Relaxed structures from a DFT study of HI adsorbed on Al-terminated NiAl(100)

They can include metastable forms and reference structures, such as a clean host or a free molecule. Learned potentials proposed many of the starting structures, and made any amorphous part.

A slab (Al48HINi36), relaxed in rev-vdW-DF2 with the first 48 atoms held:
86
Lattice="10.3862 0 0 -3.9947 9.5872 0 0 0 27.5" pbc="T T F"
Al 1.997 0.4 6
Al 5.992 1.198 6
Al -0.399 1.997 6
Al 3.595 2.796 6
Al 7.59 3.595 6
Al 1.198 4.394 6
Al 5.193 5.193 6
Al -1.198 5.992 6
Al 2.796 6.791 6
Al 6.791 7.59 6
Al 0.399 8.389 6
Al 4.394 9.188 6
Ni 0 0 7.44
Ni 3.995 0.799 7.44
Ni 7.989 1.598 7.44
Ni 1.598 2.397 7.44
Ni 5.593 3.196 7.44
Ni -0.799 3.995 7.44
Ni 3.196 4.794 7.44
Ni 7.19 5.593 7.44
Ni 0.799 6.392 7.44
Ni 4.794 7.19 7.44
Ni -1.598 7.989 7.44
Ni 2.397 8.788 7.44
Al 1.997 0.4 8.881
Al 5.992 1.198 8.881
Al -0.399 1.997 8.881
Al 3.595 2.796 8.881
Al 7.59 3.595 8.881
Al 1.198 4.394 8.881
Al 5.193 5.193 8.881
Al -1.198 5.992 8.881
Al 2.796 6.791 8.881
Al 6.791 7.59 8.881
Al 0.399 8.389 8.881
Al 4.394 9.188 8.881
Ni 0 0 10.321
Ni 3.995 0.799 10.321
Ni 7.989 1.598 10.321
Ni 1.598 2.397 10.321
Ni 5.593 3.196 10.321
Ni -0.799 3.995 10.321
Ni 3.196 4.794 10.321
Ni 7.19 5.593 10.321
Ni 0.799 6.392 10.321
Ni 4.794 7.19 10.321
Ni -1.598 7.989 10.321
Ni 2.397 8.788 10.321
Al 0.396 8.384 11.741
Al 1.994 0.405 11.758
Al 6 1.211 11.753
Al -0.417 1.99 11.774
Al 3.601 2.809 11.768
Al 7.582 3.583 11.783
Al 1.167 4.415 11.773
Al 5.193 5.174 11.774
Al -1.198 5.992 11.787
Al 2.803 6.79 11.758
Al 6.822 7.569 11.773
Al 4.403 9.198 11.768
Ni 4.024 0.786 13.195
Ni 1.571 2.441 13.197
Ni 3.141 4.802 13.25
Ni 4.845 7.182 13.197
Ni 2.374 8.811 13.194
Ni -3.966 9.54 13.25
Ni 7.952 1.614 13.33
Ni 5.621 3.167 13.33
Ni -0.876 3.971 13.292
Ni 7.198 5.513 13.292
Ni 0.819 6.449 13.286
Ni -1.552 8.03 13.286
Al 2.01 0.462 14.577
Al 5.967 1.161 14.635
Al -0.384 1.957 14.582
Al 3.568 2.792 14.579
Al 1.143 4.409 14.61
Al 5.15 5.192 14.582
Al -1.186 6.011 14.601
Al 2.849 6.827 14.577
Al 6.826 7.545 14.61
Al 0.419 8.418 14.632
Al 4.4 9.161 14.579
Al 7.58 3.58 14.819
H 7.58 3.58 16.426
I 1.194 9.579 17.048

A slab (Al48HINi36), relaxed in rev-vdW-DF2 with the first 48 atoms held:
86
Lattice="10.3862 0 0 -3.9947 9.5872 0 0 0 27.5" pbc="T T F"
Al 1.997 0.4 6
Al 5.992 1.198 6
Al -0.399 1.997 6
Al 3.595 2.796 6
Al 7.59 3.595 6
Al 1.198 4.394 6
Al 5.193 5.193 6
Al -1.198 5.992 6
Al 2.796 6.791 6
Al 6.791 7.59 6
Al 0.399 8.389 6
Al 4.394 9.188 6
Ni 0 0 7.44
Ni 3.995 0.799 7.44
Ni 7.989 1.598 7.44
Ni 1.598 2.397 7.44
Ni 5.593 3.196 7.44
Ni -0.799 3.995 7.44
Ni 3.196 4.794 7.44
Ni 7.19 5.593 7.44
Ni 0.799 6.392 7.44
Ni 4.794 7.19 7.44
Ni -1.598 7.989 7.44
Ni 2.397 8.788 7.44
Al 1.997 0.4 8.881
Al 5.992 1.198 8.881
Al -0.399 1.997 8.881
Al 3.595 2.796 8.881
Al 7.59 3.595 8.881
Al 1.198 4.394 8.881
Al 5.193 5.193 8.881
Al -1.198 5.992 8.881
Al 2.796 6.791 8.881
Al 6.791 7.59 8.881
Al 0.399 8.389 8.881
Al 4.394 9.188 8.881
Ni 0 0 10.321
Ni 3.995 0.799 10.321
Ni 7.989 1.598 10.321
Ni 1.598 2.397 10.321
Ni 5.593 3.196 10.321
Ni -0.799 3.995 10.321
Ni 3.196 4.794 10.321
Ni 7.19 5.593 10.321
Ni 0.799 6.392 10.321
Ni 4.794 7.19 10.321
Ni -1.598 7.989 10.321
Ni 2.397 8.788 10.321
Al 7.587 3.591 11.741
Al 1.998 0.38 11.773
Al 5.992 1.199 11.787
Al -0.392 1.996 11.758
Al 3.628 2.775 11.773
Al 1.208 4.404 11.768
Al 5.189 5.199 11.758
Al -1.19 6.005 11.753
Al 2.778 6.784 11.773
Al 6.797 7.602 11.768
Al 0.391 8.376 11.783
Al 4.362 9.21 11.773
Ni 10.332 0.008 13.249
Ni 1.65 2.39 13.197
Ni -0.822 4.017 13.193
Ni 3.224 4.747 13.249
Ni 7.219 5.58 13.193
Ni 4.767 7.236 13.197
Ni 4.003 0.718 13.292
Ni 8.009 1.659 13.287
Ni 5.641 3.238 13.288
Ni 0.763 6.408 13.333
Ni -1.569 7.962 13.333
Ni 2.319 8.764 13.292
Al 1.954 0.4 14.583
Al 6.004 1.216 14.602
Al -0.346 2.033 14.577
Al 3.632 2.751 14.608
Al 7.612 3.628 14.636
Al 1.204 4.367 14.581
Al 5.206 5.256 14.577
Al -1.223 5.955 14.631
Al 2.813 6.751 14.583
Al 6.763 7.585 14.58
Al 4.338 9.205 14.608
Al 0.39 8.374 14.821
H 0.393 8.378 16.428
I -1.99 4.795 17.05

A slab (Al48HINi36), relaxed in rev-vdW-DF2 with the first 48 atoms held:
86
Lattice="10.3862 0 0 -3.9947 9.5872 0 0 0 27.5" pbc="T T F"
Al 1.997 0.4 6
Al 5.992 1.198 6
Al -0.399 1.997 6
Al 3.595 2.796 6
Al 7.59 3.595 6
Al 1.198 4.394 6
Al 5.193 5.193 6
Al -1.198 5.992 6
Al 2.796 6.791 6
Al 6.791 7.59 6
Al 0.399 8.389 6
Al 4.394 9.188 6
Ni 0 0 7.44
Ni 3.995 0.799 7.44
Ni 7.989 1.598 7.44
Ni 1.598 2.397 7.44
Ni 5.593 3.196 7.44
Ni -0.799 3.995 7.44
Ni 3.196 4.794 7.44
Ni 7.19 5.593 7.44
Ni 0.799 6.392 7.44
Ni 4.794 7.19 7.44
Ni -1.598 7.989 7.44
Ni 2.397 8.788 7.44
Al 1.997 0.4 8.881
Al 5.992 1.198 8.881
Al -0.399 1.997 8.881
Al 3.595 2.796 8.881
Al 7.59 3.595 8.881
Al 1.198 4.394 8.881
Al 5.193 5.193 8.881
Al -1.198 5.992 8.881
Al 2.796 6.791 8.881
Al 6.791 7.59 8.881
Al 0.399 8.389 8.881
Al 4.394 9.188 8.881
Ni 0 0 10.321
Ni 3.995 0.799 10.321
Ni 7.989 1.598 10.321
Ni 1.598 2.397 10.321
Ni 5.593 3.196 10.321
Ni -0.799 3.995 10.321
Ni 3.196 4.794 10.321
Ni 7.19 5.593 10.321
Ni 0.799 6.392 10.321
Ni 4.794 7.19 10.321
Ni -1.598 7.989 10.321
Ni 2.397 8.788 10.321
Al 2.006 0.394 11.732
Al 5.999 1.202 11.782
Al -0.412 2.006 11.761
Al 3.616 2.801 11.76
Al 7.58 3.602 11.794
Al 1.176 4.393 11.77
Al 5.201 5.188 11.77
Al -1.199 5.984 11.782
Al 2.787 6.797 11.754
Al 6.794 7.569 11.76
Al 0.414 8.379 11.77
Al 4.386 9.209 11.77
Ni 3.982 0.79 13.195
Ni 1.617 2.357 13.183
Ni 3.183 4.812 13.21
Ni 4.772 7.195 13.21
Ni -1.594 8.005 13.195
Ni -3.951 9.585 13.184
Ni 7.976 1.652 13.3
Ni -0.854 3.986 13.3
Ni 0.82 6.394 13.306
Ni 2.402 8.768 13.306
Ni 5.626 3.219 13.351
Ni 7.182 5.552 13.352
Al 2.009 0.392 14.605
Al 5.957 1.171 14.603
Al -0.356 1.969 14.579
Al 3.578 2.792 14.573
Al 1.189 4.338 14.576
Al 5.146 5.224 14.624
Al -1.187 6.035 14.603
Al 2.812 6.781 14.63
Al 6.789 7.607 14.573
Al 0.369 8.409 14.626
Al 4.442 9.218 14.576
Al 7.598 3.59 14.828
H 7.603 3.586 16.434
I 3.977 6.005 17.042

A slab (Al48HINi36), relaxed in rev-vdW-DF2 with the first 48 atoms held:
86
Lattice="10.3862 0 0 -3.9947 9.5872 0 0 0 27.5" pbc="T T F"
Al 1.997 0.4 6
Al 5.992 1.198 6
Al -0.399 1.997 6
Al 3.595 2.796 6
Al 7.59 3.595 6
Al 1.198 4.394 6
Al 5.193 5.193 6
Al -1.198 5.992 6
Al 2.796 6.791 6
Al 6.791 7.59 6
Al 0.399 8.389 6
Al 4.394 9.188 6
Ni 0 0 7.44
Ni 3.995 0.799 7.44
Ni 7.989 1.598 7.44
Ni 1.598 2.397 7.44
Ni 5.593 3.196 7.44
Ni -0.799 3.995 7.44
Ni 3.196 4.794 7.44
Ni 7.19 5.593 7.44
Ni 0.799 6.392 7.44
Ni 4.794 7.19 7.44
Ni -1.598 7.989 7.44
Ni 2.397 8.788 7.44
Al 1.997 0.4 8.881
Al 5.992 1.198 8.881
Al -0.399 1.997 8.881
Al 3.595 2.796 8.881
Al 7.59 3.595 8.881
Al 1.198 4.394 8.881
Al 5.193 5.193 8.881
Al -1.198 5.992 8.881
Al 2.796 6.791 8.881
Al 6.791 7.59 8.881
Al 0.399 8.389 8.881
Al 4.394 9.188 8.881
Ni 0 0 10.321
Ni 3.995 0.799 10.321
Ni 7.989 1.598 10.321
Ni 1.598 2.397 10.321
Ni 5.593 3.196 10.321
Ni -0.799 3.995 10.321
Ni 3.196 4.794 10.321
Ni 7.19 5.593 10.321
Ni 0.799 6.392 10.321
Ni 4.794 7.19 10.321
Ni -1.598 7.989 10.321
Ni 2.397 8.788 10.321
Al 1.999 0.398 11.776
Al 5.99 1.196 11.773
Al -0.397 1.999 11.772
Al 3.594 2.797 11.775
Al 7.59 3.598 11.773
Al 1.198 4.395 11.774
Al 5.192 5.194 11.775
Al -1.199 5.992 11.774
Al 2.795 6.791 11.774
Al 6.793 7.589 11.776
Al 0.399 8.389 11.774
Al 4.394 9.185 11.773
Ni 10.382 0.003 13.249
Ni 7.99 1.598 13.24
Ni 3.99 0.812 13.268
Ni 1.602 2.388 13.268
Ni 5.596 3.193 13.251
Ni -0.799 3.991 13.261
Ni 3.195 4.793 13.259
Ni 7.177 5.592 13.268
Ni 0.798 6.393 13.284
Ni 4.804 7.19 13.267
Ni -1.597 7.988 13.269
Ni 2.4 8.789 13.265
Al 1.989 0.396 14.636
Al 6.001 1.202 14.628
Al -0.407 1.995 14.629
Al 3.603 2.803 14.636
Al 7.591 3.586 14.628
Al 1.2 4.383 14.612
Al 5.19 5.184 14.636
Al -1.212 5.984 14.608
Al 2.809 6.792 14.61
Al 6.791 7.599 14.636
Al 0.399 8.405 14.606
Al 4.395 9.197 14.629
I 0.753 6.466 17.741
H 0.702 6.545 19.408

A slab (Al48HINi36), relaxed in rev-vdW-DF2 with the first 48 atoms held:
86
Lattice="10.3862 0 0 -3.9947 9.5872 0 0 0 27.5" pbc="T T F"
Al 1.997 0.4 6
Al 5.992 1.198 6
Al -0.399 1.997 6
Al 3.595 2.796 6
Al 7.59 3.595 6
Al 1.198 4.394 6
Al 5.193 5.193 6
Al -1.198 5.992 6
Al 2.796 6.791 6
Al 6.791 7.59 6
Al 0.399 8.389 6
Al 4.394 9.188 6
Ni 0 0 7.44
Ni 3.995 0.799 7.44
Ni 7.989 1.598 7.44
Ni 1.598 2.397 7.44
Ni 5.593 3.196 7.44
Ni -0.799 3.995 7.44
Ni 3.196 4.794 7.44
Ni 7.19 5.593 7.44
Ni 0.799 6.392 7.44
Ni 4.794 7.19 7.44
Ni -1.598 7.989 7.44
Ni 2.397 8.788 7.44
Al 1.997 0.4 8.881
Al 5.992 1.198 8.881
Al -0.399 1.997 8.881
Al 3.595 2.796 8.881
Al 7.59 3.595 8.881
Al 1.198 4.394 8.881
Al 5.193 5.193 8.881
Al -1.198 5.992 8.881
Al 2.796 6.791 8.881
Al 6.791 7.59 8.881
Al 0.399 8.389 8.881
Al 4.394 9.188 8.881
Ni 0 0 10.321
Ni 3.995 0.799 10.321
Ni 7.989 1.598 10.321
Ni 1.598 2.397 10.321
Ni 5.593 3.196 10.321
Ni -0.799 3.995 10.321
Ni 3.196 4.794 10.321
Ni 7.19 5.593 10.321
Ni 0.799 6.392 10.321
Ni 4.794 7.19 10.321
Ni -1.598 7.989 10.321
Ni 2.397 8.788 10.321
Al 6.794 7.595 11.742
Al 1.997 0.399 11.787
Al 5.992 1.218 11.773
Al -0.368 1.975 11.773
Al 3.604 2.809 11.783
Al 7.584 3.583 11.768
Al 1.216 4.402 11.773
Al 5.184 5.18 11.753
Al -1.195 5.987 11.758
Al 2.787 6.781 11.768
Al 0.367 8.409 11.774
Al 4.388 9.189 11.758
Ni -0.773 3.95 13.194
Ni 7.161 5.605 13.195
Ni 4.816 7.168 13.194
Ni 2.346 8.796 13.194
Ni 3.987 0.878 13.291
Ni 8.044 1.589 13.251
Ni 1.674 2.42 13.291
Ni 5.564 3.222 13.331
Ni 3.231 4.778 13.331
Ni 0.77 6.438 13.25
Ni -1.645 7.949 13.29
Ni 6.372 9.528 13.289
Al 1.986 0.382 14.602
Al 6.035 1.198 14.582
Al -0.344 1.983 14.61
Al 7.618 3.6 14.58
Al 1.181 4.434 14.582
Al 5.216 5.229 14.632
Al -1.211 5.928 14.578
Al 2.79 6.819 14.58
Al 6.769 7.558 14.634
Al 0.365 8.434 14.61
Al 4.34 9.151 14.578
Al 3.605 2.811 14.819
H 3.601 2.806 16.426
I 5.99 6.386 17.048
